Computed values

Task: estimate the r2SCAN result for a (100) slab of Ta₂NbW₅ (I4/mmm, no. 139) (9.0 Å film).
Answer: avg. NN distance rNN 2.715 Å, distance between the top and bottom atomic planes of the slab 6.900 Å and minimum distance between any two atoms 2.659 Å

Q: What does r2SCAN give for a (0001) slab of Pt₃Ag₂ (R3̄m, no. 166) (11.7 Å film)?
A: The avg. NN distance rNN is 2.782 Å, the distance between the top and bottom atomic planes of the slab is 9.499 Å and the minimum distance between any two atoms is 2.782 Å.

Q: What does PBEsol give for a (100) slab of PdNiAu₆ (I4/mmm, no. 139) (4.0 Å film)?
A: The avg. NN distance rNN is 2.686 Å, the distance between the top and bottom atomic planes of the slab is 2.298 Å and the minimum distance between any two atoms is 2.591 Å.

Q: What does PBEsol give for a slab cut parallel to the (001) plane of thorium mononitride (ThN) (about 13 Å thick, with Ti for the outermost Th)?
A: The avg. NN distance rNN is 2.188 Å, the vertical height h between the lowest and highest atoms is 9.567 Å and the distance from a substituted site to the nearest host atom in the film is 1.942 Å.

Task: estimate the r2SCAN result for a (110) slab of V₃W (Fm3̄m, no. 225) (6.4 Å film).
Answer: avg. NN distance rNN 2.570 Å, distance between the top and bottom atomic planes of the slab 4.202 Å and minimum distance between any two atoms 2.557 Å

Q: What does PBEsol give for a (100) film of Hf4Se (about 8 Å thick, with Zr for the outermost Hf)?
A: The avg. NN distance rNN is 2.917 Å, the vertical height h between the lowest and highest atoms is 6.107 Å and the distance from a substituted site to the nearest host atom in the film is 2.947 Å.

Q: What does r2SCAN give for a (100) slab of PdZrSb₂ (P4/nmm, no. 129) (6.3 Å film)?
A: The avg. NN distance rNN is 2.791 Å, the distance between the top and bottom atomic planes of the slab is 4.939 Å and the minimum distance between any two atoms is 2.599 Å.

Q: What does r2SCAN give for the (010) surface of ScPd6Ga2 (C2/m) (9.0 Å film)?
A: The avg. NN distance rNN is 2.571 Å, the distance between the top and bottom atomic planes of the slab is 7.066 Å and the minimum distance between any two atoms is 2.503 Å.

Q: What does r2SCAN give for a (001) slab of V₄Rh (C2/m, no. 12) (7.9 Å film)?
A: The avg. NN distance rNN is 2.450 Å, the distance between the top and bottom atomic planes of the slab is 6.902 Å and the minimum distance between any two atoms is 2.374 Å.

Q: What does r2SCAN give for the (001) surface of RhSnTe (P21/c) (12.0 Å film)?
A: The avg. NN distance rNN is 2.587 Å, the distance between the top and bottom atomic planes of the slab is 10.47 Å and the minimum distance between any two atoms is 2.537 Å.

Task: estimate the r2SCAN result for a (010) slab of Sc₃Ir₂Co (Cmmm, no. 65) (13.4 Å film).
Answer: avg. NN distance rNN 2.714 Å, distance between the top and bottom atomic planes of the slab 11.39 Å and minimum distance between any two atoms 2.651 Å

Q: What does r2SCAN give for a (100) slab of Ta₃Mo (C2/m, no. 12) (13.8 Å film)?
A: The avg. NN distance rNN is 2.740 Å, the distance between the top and bottom atomic planes of the slab is 11.38 Å and the minimum distance between any two atoms is 2.688 Å.

Task: estimate the r2SCAN result for the (110) surface of CdS (P42/mnm) (12.5 Å film).
Answer: avg. NN distance rNN 2.443 Å, distance between the top and bottom atomic planes of the slab 11.72 Å and minimum distance between any two atoms 2.344 Å

Task: estimate the HSE06 result for a (112̄0) slab of MgCd₄Te₅ (R3m, no. 160) (6.9 Å film).
Answer: avg. NN distance rNN 2.778 Å, distance between the top and bottom atomic planes of the slab 4.996 Å and minimum distance between any two atoms 2.733 Å

Task: estimate the HSE06 result for a (010) slab of gallium tantalate (GaTaO₄) (Pnc2, no. 30) (11.6 Å film).
Answer: avg. NN distance rNN 1.897 Å, distance between the top and bottom atomic planes of the slab 11.36 Å and minimum distance between any two atoms 1.801 Å

Task: estimate the HSE06 result for a (110) slab of Rb₂HgO₂ (I4/mmm, no. 139) (11.6 Å film).
Answer: avg. NN distance rNN 2.283 Å, distance between the top and bottom atomic planes of the slab 8.835 Å and minimum distance between any two atoms 1.959 Å

Task: estimate the r2SCAN result for a (100) slab of PtCu₂Al (I4̄m2, no. 119) (3.7 Å film).
Answer: avg. NN distance rNN 2.498 Å, distance between the top and bottom atomic planes of the slab 2.157 Å and minimum distance between any two atoms 2.455 Å

Task: estimate the PBEsol result for a slab cut parallel to the (101) plane of NbRh (about 11 Å thick, with V for the outermost Nb).
Answer: avg. NN distance rNN 2.608 Å, vertical height h between the lowest and highest atoms 8.827 Å and distance from a substituted site to the nearest host atom in the film 2.516 Å

Task: estimate the HSE06 result for a (110) slab of Cs₂RbAsF₆ (Fm3̄m, no. 225) (13.3 Å film).
Answer: avg. NN distance rNN 2.317 Å, distance between the top and bottom atomic planes of the slab 12.95 Å and minimum distance between any two atoms 1.787 Å

Q: What does r2SCAN give for a (100) slab of Mn₃Co₄Ga (I4/mmm, no. 139) (7.9 Å film)?
A: The avg. NN distance rNN is 2.434 Å, the distance between the top and bottom atomic planes of the slab is 6.242 Å and the minimum distance between any two atoms is 2.404 Å.

Task: estimate the r²SCAN+D3(BJ) result for an ultrathin sheet of Sb₂S₂Te (R3m, no. 160) (1 layer).
Answer: avg. NN distance rNN 2.817 Å, vertical height h between the lowest and highest atoms 6.646 Å and unit-cell edge length a 4.013 Å

Task: estimate the r2SCAN result for a (101̄0) slab of AgMnSe₂ (P3̄m1, no. 164) (13.0 Å film).
Answer: avg. NN distance rNN 2.607 Å, distance between the top and bottom atomic planes of the slab 12.36 Å and minimum distance between any two atoms 2.553 Å

Q: What does r2SCAN give for a (100) slab of MgScHf (P4/nmm, no. 129) (7.9 Å film)?
A: The avg. NN distance rNN is 3.052 Å, the distance between the top and bottom atomic planes of the slab is 6.550 Å and the minimum distance between any two atoms is 2.868 Å.

Q: What does HSE06 give for a (112̄0) slab of Cd₂Zn₃STe₄ (R3m, no. 160) (8.6 Å film)?
A: The avg. NN distance rNN is 2.565 Å, the distance between the top and bottom atomic planes of the slab is 7.539 Å and the minimum distance between any two atoms is 2.278 Å.